Computed values

ωB97M-V//PBE0-D3(BJ) predicts that the gas-phase reaction Co(acac)3 + HF → CoF(acac)2 + Hacac (acac: acetylacetonato) (remark: not checked against measurements; the functionals disagree widely; a ground state's spin is unsure) has an enthalpy of reaction at 298 K of 102.4 kJ/mol, a ΔG (298 K, 1 bar) of 67 kJ/mol, a ΔG (500 K, 1 bar) of 43 kJ/mol and a ΔG (700 K, 1 bar) of 18 kJ/mol. PW6B95-D3(BJ)//ωB97X-D3(BJ) predicts that the gas-phase oxidative addition of CH₃OH to RhCl(PF₃)₂ to form RhH(CH₃O)Cl(PF₃)₂ (remark: the same calculation in ωB97M-V missed its lab check on transition metals' reaction enthalpies; a species has a lower, rearranged form) has a ΔH_rxn at 298 K of 26.4 kJ/mol. CCSD(T)//ωB97X-D3(BJ) gives the vapor-phase conversion of WF₆ and SiH₂Cl₂ into WClF₅ and SiH₂ClF by exchange of ligands (remark: not checked against measurements) a ΔH_rxn at 298 K of -10.2 kJ/mol. r2SCAN-D4//PBE0-D3(BJ) gives the gas-phase reaction TeEt2 + H2O → TeEt(OH) + C2H6 (remark: not checked against measurements) an enthalpy of reaction at 298 K of 16.5 kJ/mol. r2SCAN-D4//ωB97X-D3(BJ) gives the gas-phase oxidative addition Rh(C2H4)(acac) + SiH2Cl2 → RhH(SiHCl2)(C2H4)(acac) (acac: acetylacetonate) (remark: the same calculation in ωB97M-V missed its lab check on transition metals' reaction enthalpies; the bond is only partly broken in the product) a ΔH_rxn at 298 K of -200.1 kJ/mol. ωB97M(2)//PBE0-D3(BJ) predicts that the gas-phase reaction Zr(MeCp)2Me(OMe) + H2O → Zr(MeCp)2Me(OH) + MeOH (remark: not checked against measurements) has an enthalpy of reaction at 298 K of 12.5 kJ/mol. PBE0-D3(BJ)//ωB97X-D3(BJ) predicts that the gas-phase proton-transfer reaction BCl₃ + HN(CH₃)₂ → BCl₂N(CH₃)₂ + HCl has a ΔH_rxn at 298 K of -65.6 kJ/mol. PW6B95-D3(BJ)//ωB97X-D3(BJ) predicts that the gas-phase oxidative addition Ir(acac)(cod) + H2O → IrH(acac)(cod)(OH) (acac: acetylacetonate, cod: 1,5-cyclooctadiene) (remark: the same calculation in ωB97M-V missed its lab check on transition metals' reaction enthalpies) has a ΔH_rxn at 298 K of 49.8 kJ/mol. ωB97M-V//ωB97X-D3(BJ) gives the gas-phase reaction HfCl4 + Si(OH)(OSiH3)3 → Hf(OSi(OSiH3)3)Cl3 + HCl (second reactant: a molecular model of a lone silanol; surface modeled: silica) (remark: not checked against measurements) a ΔH_rxn at 298 K of -15.8 kJ/mol, a free enthalpy of reaction ΔrG at 100 °C and 1 bar of 2.7 kJ/mol, a free enthalpy of reaction ΔrG at 200 °C and 1 bar of 7.9 kJ/mol, a free enthalpy of reaction ΔrG at 300 °C and 1 bar of 13.2 kJ/mol and a free enthalpy of reaction ΔrG at 400 °C and 1 bar of 18.4 kJ/mol. CCSD(T)//PBE0-D3(BJ) predicts that the gas-phase reaction SiH3(iBu) → SiH4 + Me2C=CH2 (remark: not checked against measurements) has an enthalpy of reaction at 298 K of 99.1 kJ/mol. CCSD(T)//ωB97X-D3(BJ) predicts that the vapor-phase conversion of InF₃ and AlCl₃ into InClF₂ and AlCl₂F by exchange of ligands (remark: not checked against measurements) has a ΔH_rxn at 298 K of -88.3 kJ/mol. CCSD(T)//PBE0-D3(BJ) gives the gas-phase reaction Al(CH3O)Cl2 → Al(HCHO)Cl2 + H (remark: not checked against measurements) an enthalpy of reaction at 298 K of 402.5 kJ/mol.